We ran HSE06 + spin-orbit coupling on holes in the valence band of cubic rubidium cadmium fluoride and found that its Seebeck coefficient at 300 K (doping 1e+18 per cm³) is 694 μV/K, its Seebeck coefficient at 300 K (doping 1e+19 per cm³) is 496 μV/K, its Seebeck coefficient at 300 K (doping 1e+20 per cm³) is 297 μV/K and its Seebeck coefficient at 300 K (doping 1e+21 per cm³) is 104 μV/K.
We ran r2SCAN + spin-orbit coupling on conduction electrons in Sr2Hf3O8 (C2/m) and found that its Seebeck coefficient at 300 K (doping 1e+18 per cm³) is -577 μV/K, its Seebeck coefficient at 300 K (doping 1e+19 per cm³) is -380 μV/K, its Seebeck coefficient at 300 K (doping 1e+20 per cm³) is -197 μV/K and its Seebeck coefficient at 300 K (doping 1e+21 per cm³) is -66 μV/K.
We ran r2SCAN + spin-orbit coupling on holes in the valence band of Zr(PO4)F (C2/c) (remark: The holes are so heavy that they may hop rather than move in bands, which the calculation assumes) and found that its Seebeck coefficient at 300 K (doping 1e+18 per cm³) is 786 μV/K, its Seebeck coefficient at 300 K (doping 1e+19 per cm³) is 588 μV/K, its Seebeck coefficient at 300 K (doping 1e+20 per cm³) is 390 μV/K and its Seebeck coefficient at 300 K (doping 1e+21 per cm³) is 190 μV/K.
We ran HSE06 + spin-orbit coupling on holes in the valence band of Ge2TeS2 (Cc) and found that its Seebeck coefficient at 300 K (doping 1e+18 per cm³) is 525 μV/K, its Seebeck coefficient at 300 K (doping 1e+19 per cm³) is 329 μV/K, its Seebeck coefficient at 300 K (doping 1e+20 per cm³) is 156 μV/K and its Seebeck coefficient at 300 K (doping 1e+21 per cm³) is 60 μV/K.
We ran r2SCAN + spin-orbit coupling on conduction electrons in ordered AlSb0.5P0.5 (P-4m2) (remark: The undoped crystal's own electrons and holes change the coefficient by 10 μV/K or more up to 10¹⁸ per cm³ at 900 K, and the second set's often at heavier doping and lower temperature too. Those values hang on the gap, and on giving electrons and holes the same relaxation time. r2SCAN usually makes a gap too narrow. HSE06 gives these bands a gap of 1.05 eV) and found that its Seebeck coefficient at 300 K (doping 1e+18 per cm³) is -380 μV/K, its Seebeck coefficient at 300 K (doping 1e+19 per cm³) is -196 μV/K and its Seebeck coefficient at 300 K (doping 1e+20 per cm³) is -65 μV/K.
When holes in the valence band of NaCl-type potassium iodide is calculated with r2SCAN + spin-orbit coupling, the Seebeck coefficient at 300 K (doping 1e+18 per cm³) is 613 μV/K, the Seebeck coefficient at 300 K (doping 1e+19 per cm³) is 415 μV/K, the Seebeck coefficient at 300 K (doping 1e+20 per cm³) is 224 μV/K and the Seebeck coefficient at 300 K (doping 1e+21 per cm³) is 77 μV/K.
When holes in YScN2 (R-3m) is calculated with r2SCAN + spin-orbit coupling (remark: The undoped crystal's own electrons and holes change the coefficient by 10 μV/K or more up to 10¹⁹ per cm³ at 600 K and up to 10¹⁹ at 900 K, and the second set's often at heavier doping and lower temperature too. Those values, of which some even have their sign reversed, hang on the gap, and on giving electrons and holes the same relaxation time. r2SCAN usually makes a gap too narrow. HSE06 gives these bands a gap of 0.94 eV), the Seebeck coefficient at 300 K (doping 1e+18 per cm³) is 479 μV/K, the Seebeck coefficient at 300 K (doping 1e+19 per cm³) is 290 μV/K, the Seebeck coefficient at 300 K (doping 1e+20 per cm³) is 136 μV/K and the Seebeck coefficient at 300 K (doping 1e+21 per cm³) is 38 μV/K.
We ran HSE06 + spin-orbit coupling on holes in Ag2CdSiTeSe3 (Cm) and found that its Seebeck coefficient at 300 K (doping 1e+18 per cm³) is 605 μV/K, its Seebeck coefficient at 300 K (doping 1e+19 per cm³) is 408 μV/K, its Seebeck coefficient at 300 K (doping 1e+20 per cm³) is 218 μV/K and its Seebeck coefficient at 300 K (doping 1e+21 per cm³) is 52 μV/K.
When holes in In8As7P (F-43m) is calculated with HSE06 + spin-orbit coupling, the Seebeck coefficient at 300 K (doping 1e+18 per cm³) is 440 μV/K, the Seebeck coefficient at 300 K (doping 1e+19 per cm³) is 248 μV/K, the Seebeck coefficient at 300 K (doping 1e+20 per cm³) is 98 μV/K and the Seebeck coefficient at 300 K (doping 1e+21 per cm³) is 39 μV/K.
When electrons in AgBiIn4S8 (R3m) is calculated with HSE06 + spin-orbit coupling, the Seebeck coefficient at 300 K (doping 1e+18 per cm³) is -284 μV/K, the Seebeck coefficient at 300 K (doping 1e+19 per cm³) is -113 μV/K and the Seebeck coefficient at 300 K (doping 1e+20 per cm³) is -28 μV/K.
When holes in the valence band of HgBeTe2 (Cm) is calculated with r2SCAN + spin-orbit coupling (remark: The undoped crystal's own electrons and holes change the coefficient by 10 μV/K or more up to 10¹⁸ per cm³ at 900 K, and the second set's often at heavier doping and lower temperature too. Those values hang on the gap, and on giving electrons and holes the same relaxation time. r2SCAN usually makes a gap too narrow. HSE06 gives these bands a gap of 1.37 eV), the Seebeck coefficient at 300 K (doping 1e+18 per cm³) is 352 μV/K, the Seebeck coefficient at 300 K (doping 1e+19 per cm³) is 175 μV/K, the Seebeck coefficient at 300 K (doping 1e+20 per cm³) is 68 μV/K and the Seebeck coefficient at 300 K (doping 1e+21 per cm³) is 30 μV/K.
We ran HSE06 + spin-orbit coupling on electrons in H-LaBO3 (P21/m) and found that its Seebeck coefficient at 300 K (doping 1e+18 per cm³) is -630 μV/K, its Seebeck coefficient at 300 K (doping 1e+19 per cm³) is -432 μV/K, its Seebeck coefficient at 300 K (doping 1e+20 per cm³) is -238 μV/K and its Seebeck coefficient at 300 K (doping 1e+21 per cm³) is -70 μV/K.
We ran HSE06 + spin-orbit coupling on electrons in O1-NiO2 (P-3m1) and found that its Seebeck coefficient at 300 K (doping 1e+18 per cm³) is -627 μV/K, its Seebeck coefficient at 300 K (doping 1e+19 per cm³) is -430 μV/K, its Seebeck coefficient at 300 K (doping 1e+20 per cm³) is -237 μV/K and its Seebeck coefficient at 300 K (doping 1e+21 per cm³) is -88 μV/K.
We ran r2SCAN + spin-orbit coupling on holes in the valence band of ZnIn2SeS3 (P1) and found that its Seebeck coefficient at 300 K (doping 1e+18 per cm³) is 493 μV/K, its Seebeck coefficient at 300 K (doping 1e+19 per cm³) is 301 μV/K, its Seebeck coefficient at 300 K (doping 1e+20 per cm³) is 144 μV/K and its Seebeck coefficient at 300 K (doping 1e+21 per cm³) is 67 μV/K.
When conduction electrons in HgCd2Se2S (Cmc2_1) is calculated with r2SCAN + spin-orbit coupling (remark: The undoped crystal's own electrons and holes change the coefficient by 10 μV/K or more up to 10¹⁸ per cm³ at 900 K, and the second set's often at heavier doping and lower temperature too. Those values hang on the gap, and on giving electrons and holes the same relaxation time. r2SCAN usually makes a gap too narrow. HSE06 gives these bands a gap of 1.11 eV), the Seebeck coefficient at 300 K (doping 1e+18 per cm³) is -179 μV/K and the Seebeck coefficient at 300 K (doping 1e+19 per cm³) is -58 μV/K.
We ran r2SCAN + spin-orbit coupling on conduction electrons in CdPd3O4 (Pm-3n) (remark: The undoped crystal's own electrons and holes change the coefficient by 10 μV/K or more up to 10²¹ per cm³ at 300 K, up to 10²¹ at 600 K and up to 10²¹ at 900 K, and the second set's often at heavier doping and lower temperature too. Those values, of which some even have their sign reversed, hang on the overlap, and on giving electrons and holes the same relaxation time. r2SCAN can close a real gap) and found that its Seebeck coefficient at 300 K (doping 1e+18 per cm³) is -11 μV/K, its Seebeck coefficient at 300 K (doping 1e+19 per cm³) is -13 μV/K, its Seebeck coefficient at 300 K (doping 1e+20 per cm³) is -33 μV/K and its Seebeck coefficient at 300 K (doping 1e+21 per cm³) is -56 μV/K.